Compound, Space group, Case, Functional, Result
tetragonal intermetallic YScSn, "P4/nmm, tetragonal", -, DFT-PBEsol, N(E) within ~0.2 eV of EF 1.037 states/eV per atom; G_VRH 39.52 GPa; aggregate Young's modulus Y (VRH) 99.69 GPa; single-crystal elastic constant C11 98.79 GPa; single-crystal elastic constant C12 63.58 GPa; single-crystal elastic constant C13 36.32 GPa
tetragonal ordered SrMg₀.₅Zn₀.₅, "P4/mmm, tetragonal", +3.38% shear strain between [100] and [001], DFT-HSE06, N(E) within ~0.2 eV of EF 0.687 states/eV per atom; average Fermi velocity 4.263 10⁵ m/s; strain energy Es 2.616 meV atom⁻¹; tangential stress 0.732 GPa
Pd2AgZn, Fm-3m, at 16 GPa, DFT-PBEsol, N(E) within ~0.2 eV of EF 0.171 states/eV per atom; average Fermi velocity 10.24 10⁵ m/s
monoclinic Lu₄PAsBiSb, "P2/m, monoclinic", on the lattice of Sc4PAsBiSb, SOGGA, N(E) within ~0.2 eV of EF 0.219 states/eV per atom
BaAl2H2, P-3m1, on the lattice of BaGa2H2, LDA (VWN), N(E) within ~0.2 eV of EF 0.081 states/eV per atom
trigonal Ge₅Si₂C, "P3m1, trigonal", +1.5% uniaxial strain along [11-20], DFT-PBEsol, N(E) within ~0.2 eV of EF 0.087 states/eV per atom; strain energy Es 1.670 meV atom⁻¹; applied uniaxial stress (σ > 0 for tension) 1.875 GPa
trigonal V₂Ta₂CN, "P3̄m1, trigonal", -, r2SCAN+SOC, N(E) within ~0.2 eV of EF 0.447 states/eV per atom
tetragonal intermetallic TaNi, "P4/nmm, tetragonal", +1.5% biaxial strain in the (001) plane, vdW-DF, "N(E) within ~0.2 eV of EF 0.588 states/eV per atom; average Fermi velocity 4.199 10⁵ m/s; strain energy Es 5.714 meV atom⁻¹; average in-plane normal stress (+ tensile, − compressive) 4.098 GPa"